Computed values

compound & symmetry & case & functional & remark & result \\
\hline
wurtzite GaN(0001) capacitor with short-circuited Pd(111) electrodes & - & 8 cation planes thick, fcc Pd strained to fit the film, abrupt single-domain model & LDA on r2SCAN+rVV10 geometries & the same calculation in HSE06 missed its lab check; in GaN, electron barriers came out too high and hole barriers too low & φ$_{Bn}$ at the interface where P points from the electrode into the film 1.31 eV; electron barrier height for polarization directed toward the interface 1.09 eV; hole Schottky barrier height with polarization pointing away from the interface 0.66 eV; hole Schottky barrier height with polarization pointing toward the interface 0.89 eV \\
gas-phase dissociative ionization e⁻ + ZnCl(NEtMe) → Zn(NEtMe)⁺ + Cl + 2 e⁻ & - & - & PBE0-D3(BJ)//ωB97X-D3(BJ) & not checked against measurements & thermochemical threshold E$_{th}$(0 K) 11.61 eV \\
hydroxylated monoclinic ZrO2(-111), with 4.5 bridging OH per nm² & - & 3-hexyne adsorbed, 1.33 nm² cell & r2SCAN+rVV10 & not checked against measurements & molecular ΔE$_{ads}$ (negative for binding) -0.81 eV \\
suspended 5-cation-layer-thick membrane cut parallel to the (011) plane of polar orthorhombic HfO$_{2}$ (Pmn2_1) & - & indexed on a 3.4 × 5.1 × 3.8 Å cell, 1×2 cell, with 1 × (O²⁻ added on the positive face and O²⁻ taken off on the negative face) per 87 Å² cell & one-shot HSE06 on r2SCAN+rVV10 orbitals and geometries & not checked against measurements; includes the effect of the field from its faces' net charge; it may have no barrier to the lower form; rough, as the bare film leaves this phase; only metastable & E(film with charges on its faces) − E(bare film), per charge pair 4.895 eV \\
He + Ir system (two neutral atoms in free space) & - & lowest electronic state found, head-on collision, by centre-of-mass energy & scalar-relativistic MP2 & not checked against measurements & minimum internuclear distance at a collision energy of 300 eV 0.4737 angstrom; minimum internuclear distance at a collision energy of 1000 eV 0.3012 angstrom; minimum internuclear distance at a collision energy of 3000 eV 0.1847 angstrom \\
Si vacancy near the interface of SiO2 on the polar faces of 4H-SiC (model 4) & - & 3.8 Å into the 4H-SiC from interface 2, the C face, (000-1), of 4H-SiC against SiO2, at a site bonded to 4 C & HSE06 hybrid DFT & one site in one model; the defect moves or rebonds away from this site; this method missed its lab check & Fermi level above the amorphous SiO$_{2}$ VBM at which charge states +1 and 0 have equal formation energy 4.52 eV; thermodynamic transition level (+1/0), energy below the conduction band minimum of amorphous SiO$_{2}$ 2.95 eV; (0/-1) charge transition level above the VBM of 4H-SiC 2.07 eV; E$_{C}$ − ε(0/-1) of 4H-SiC 1.07 eV; Fermi level above the amorphous SiO$_{2}$ VBM at which charge states 0 and -1 have equal formation energy 4.59 eV; thermodynamic transition level (0/-1), energy below the conduction band minimum of amorphous SiO$_{2}$ 2.89 eV \\
HfZrO4 & Pc & F on O's site next to interstitial H, polar orthorhombic phase, Hf and Zr in alternate (001) planes, charge +1, spin 1/2, on the O site with 1 Hf and 2 Zr at a mean 2.11 Å, about C1 symmetry, nucleus: O with 2 Zr at 2.02 to 2.22 Å and 1 Hf at 2.08 Å, 2.22 Å from the atom with the most spin & HSE06 hybrid DFT & this charge is never the stable one & net p-electron spin within the atom's projector augmented-wave sphere 0.012 electrons \\
unimolecular decomposition S(O)H⁻ → H + SO⁻ in vacuum & - & - & ωB97M-V//ωB97X-D3(BJ) & not checked against measurements & 0 K dissociation energy 2.59 eV \\
aqueous half-reaction [PtCl(OH)3(H2O)2] + 2 H⁺ + 2 e⁻ ⇌ [PtCl(OH)(H2O)2] + 2 H2O & - & - & PBE0-D3(BJ)/SMD//B3LYP-D4 with no outer waters & the same calculation in ωB97M-V/SMD missed its lab check; the method's mean absolute error on like measurements is 0.38 V & standard reduction potential vs. SHE 1.10 V \\
reaction Ir(acac)3* + H* → Ir(acac)2* + Hacac* on Al/Ir-terminated IrAl(110) & - & Hacac: acetylacetone (enol), acac: acetylacetonate & rev-vdW-DF2 & this method puts whole depositions too far uphill & ΔE$_{r}$ (each adsorbed species calculated separately) -1.91 eV \\
cubic CoSi & P2$_{1}$3 & substitutional niobium impurity at the cobalt site (Nb$_\text{Co}$) & r2SCAN meta-GGA & not checked against measurements; it's magnetic in only some functionals & relative formation energy of Nb (most stable site = 0) under extreme Co-rich conditions, at which a native defect forms at no energy cost 2.91 eV; relative formation energy of Nb (most stable site = 0) under extreme Si-rich conditions, at which a native defect forms at no energy cost 0.00 eV; formation energy above that of the most favorable Nb site, for chemical potentials at the middle of their allowed range 1.23 eV \\
rutile-type TiO$_{2}$ & - & (101) film strained 50% of the way to the lattice of MoO2, space group P1, the ideal rutile cell's axes, single domain at 0 K and fixed strain & DFT-LDA & the same calculation in r2SCAN+rVV10 missed its lab check; its symmetry isn't settled; undoped rutile TiO2 comes out much too soft & average static dielectric constant 384; static out-of-plane permittivity 354; static dielectric constant ε$_{0}$ in the a direction 234; static dielectric constant along b 284; total (ionic + electronic) dielectric constant in the c direction 630 \\